Calculated properties

## CaS (F-43m)
r2SCAN meta-GGA results
lattice contribution to the thermal conductivity along a at 300 K (Boltzmann transport, r2SCAN functional): 16.30 W m-1 K-1
BTE-calculated b-direction phonon thermal conductivity κ_ph at 300 K in r2SCAN: 16.30 W m-1 K-1
c-axis lattice thermal conductivity at 300 K from the Boltzmann transport equation with r2SCAN: 16.30 W m-1 K-1
phonon mean free path at 50% cumulative lattice thermal conductivity at 300 K (BTE, r2SCAN): 29.1 nm
lattice contribution to the thermal conductivity at 300 K (directional average, single isotope per element, r2SCAN + BTE): 16.51 W m-1 K-1
four-phonon scattering rate of heat-carrying phonons normalized to their total rate at 300 K (Boltzmann equation, r2SCAN functional): 9.7 %

## ScSbS3 (001) surface (P21/m)
r2SCAN+D4 results
γ_surf: 0.12 J m⁻²

## LaRu2P2 (I4/mmm)
r2SCAN meta-GGA results
density ρ: 7.52 g/cm³
signed distance to the hull of all other phases (positive above): -86 meV atom⁻¹
crystal binding energy relative to isolated atoms: 5.81 eV per atom
N(E_F): 0.55 per eV per atom

## CTGS (10-10) surface (P321)
r2SCAN meta-GGA results
γ_surf: 1.03 J m⁻²

## NiSnF6 (R-3)
r2SCAN+U results
maximum local moment m_max: 1.77 μ_B
spontaneous magnetization: 0.00 T
min(E_non-FM) − E_FM: -1 meV per magnetic atom

## kagome FeSn (P6/mmm)
r2SCAN meta-GGA results
density ρ: 7.91 g/cm³
signed distance to the hull of all other phases (positive above): 72 meV atom⁻¹
crystal binding energy relative to isolated atoms: 3.87 eV per atom
N(E_F): 0.45 per eV per atom

## CaV2O5 (Pmmn)
r2SCAN+U results
maximum local moment m_max: 0.71 μ_B
spontaneous magnetization: 0.00 T
min(E_non-FM) − E_FM: -15 meV per magnetic atom

## RbLuZnSe3 (Cmcm)
perturbation theory for the dielectric response (r2SCAN) results
electronic dielectric constant used for the polaron calculation: 5.09